Computed values

According to r²SCAN, HgGaF5 (C2/c) has a mass per unit volume of 6.23 g cm⁻³, an energy above the convex hull of competing phases of 28 meV atom⁻¹ and a cohesive energy per atom of 3.42 eV per atom. According to r²SCAN, SrNb2O4 (Pbcm) has a G of 80.4 GPa and a Young's modulus of 207 GPa.